DFT results

α-cristobalite SiO2(101) slab with single (Q3) silanols at a coverage of 4.9 nm⁻², surface O atom (bonded to H and Si, and to Si of the adsorbate; donating an H bond to O; 0.3 Å below the adsorbate-free surface's top heavy atom) beside intact adsorbed SiH2, areal coverage of 0.61 per square nanometer / PBEsol ΔSCF on r2SCAN+rVV10 geometries (remark: its lab check passed, but had no case like this; at best metastable, as a reacted form is lower) / O 1s XPS binding energy referred to the vacuum level of the surface before adsorption and calibrated to a single measured peak 539.74 eV / O 1s CLS relative to the substrate component 1.79 eV